Calculated properties

cubic Y2O3 (Ia-3), Hf on Y's site next to a vacancy of Y, charge -1, spin 1/2, on the Y site with 6 O at a mean 2.28 Å and the Y site with 6 O at a mean 2.28 Å, about C1 symmetry; r²SCAN on HSE06 geometries (remark: this charge is never the stable one); combined contribution of all hafnium atoms to the net spin magnetisation 0.00 electrons; combined contribution of all oxygen atoms to the net spin magnetisation 1.03 electrons; combined contribution of all yttrium atoms to the net spin magnetisation -0.03 electrons
hexagonal La2O3, Hf on the La site next to Y on the La site, charge 0, spin 1/2, about C1 symmetry; PBEsol on HSE06 geometries; combined contribution of all hafnium atoms to the net spin magnetisation 0.00 electrons; combined contribution of all lanthanum atoms to the net spin magnetisation 0.52 electrons; combined contribution of all oxygen atoms to the net spin magnetisation 0.42 electrons; combined contribution of all yttrium atoms to the net spin magnetisation 0.06 electrons
HfZrO4 (Pc), Y on Zr's site, polar orthorhombic phase, Hf and Zr in alternate (001) planes, charge 0, spin 1/2, about C1 symmetry; HSE06 (remark: a lower, rearranged state exists); combined contribution of all hafnium atoms to the net spin magnetisation -0.03 electrons; combined contribution of all oxygen atoms to the net spin magnetisation 1.04 electrons; combined contribution of all yttrium atoms to the net spin magnetisation 0.00 electrons; combined contribution of all zirconium atoms to the net spin magnetisation -0.01 electrons
monoclinic HfO2 (P21/c), N on the O site next to interstitial Li, charge +1, spin 1/2, on the O site with 3 Hf at a mean 2.08 Å, about C1 symmetry; HSE06 (remark: this charge is never the stable one); combined contribution of all hafnium atoms to the net spin magnetisation 0.00 electrons; combined contribution of all lithium atoms to the net spin magnetisation 0.00 electrons; combined contribution of all nitrogen atoms to the net spin magnetisation 0.84 electrons; combined contribution of all oxygen atoms to the net spin magnetisation 0.15 electrons